According to DFT (r2SCAN), GeSi$_5$Ta$_3$ (space group No. 5) has an average distance from the Ta site to its 10 nearest neighbors of 2.713 angstrom.